| compound | symmetry | system | functional | remark | result |
|---|---|---|---|---|---|
| BN | F-43m | Be on B's site next to a vacancy of N, in its lowest form at each charge | HSE06 | not checked against measurements | (0/+) donor level above the valence band 1.10 eV; linear pressure coefficient of ε(+1/0) − E_VBM -19 meV/GPa; pressure coefficient of the (+1/0) transition level relative to the conduction band, as depth below the CBM 22 meV/GPa |
| cubic InAl3P4 | P-43m | Ru(i), ordered phase of the alloy | HSE06 | a lower state may be missing; less sure for a partly filled d or f shell; the host's gap may be too narrow; this method missed its lab check | (+/2+) double donor level above the valence band 0.72 eV; (+/2+) double donor level below the conduction band 1.68 eV; (0/+) donor level above the valence band 1.25 eV; (0/+) donor level below the conduction band 1.15 eV |
| monoclinic ScAl7N8 | Cm | Ir(Sc), ordered phase of the alloy | DD-RSH-CAM | spin-orbit coupling matters here, and is left out; less sure for a partly filled d or f shell | (+/2+) double donor level above the valence band 2.31 eV; (+/2+) double donor level below the conduction band 3.69 eV; (0/+) donor level above the valence band 3.00 eV; (0/+) donor level below the conduction band 3.00 eV; (−/0) acceptor level above the valence band 3.70 eV; (−/0) acceptor level below the conduction band 2.31 eV |
| monoclinic Al7BN8 | Cm | Co(B), ordered phase of the alloy | r2SCAN with HSE06 band edges | less sure for a partly filled d or f shell; the carriers may be the host's own; a charge may not be stable; the host's gap may be too narrow; this method missed its lab check | (2−/−) double acceptor level above the valence band 4.76 eV; (2−/−) double acceptor level below the conduction band 0.32 eV |
| rutile SnO2 | - | (N(O) + Zn(Sn)) complex, ground-state structure at each charge state q | r2SCAN | not checked against measurements | (2+/3+) triple donor level above the valence band 0.71 eV; linear pressure coefficient of ε(+3/+2) − E_VBM -12 meV/GPa; pressure coefficient of the (+3/+2) transition level relative to the conduction band, as depth below the CBM 65 meV/GPa |
| corundum (Al2O3) | - | (Ge(Al) + Mg(Al)) complex, ground-state structure at each charge state q | r2SCAN | the pair may not be bound; its two charges lie on unlike sites or axes; not checked against measurements | (2−/0) transition level above the valence band 5.29 eV; linear pressure coefficient of ε(0/-2) − E_VBM 37 meV/GPa; pressure coefficient of the (0/-2) transition level relative to the conduction band, as depth below the CBM 12 meV/GPa |
| hexagonal La2O3 | P-3m1 | interstitial O, net spin 1 μB at charge -1 and 0 μB at charge -2 | HISS | one charge is never the lowest (negative U); this method missed its lab check | (2−/−) double acceptor level above the valence band 2.16 eV; (2−/−) double acceptor level below the conduction band 3.73 eV |
| rhombohedral BaTiO3 | - | Na(Ti) | HSE06 | the host's gap is unsure | (3−/−) transition level above the valence band 1.14 eV; (3−/−) transition level below the conduction band 3.02 eV |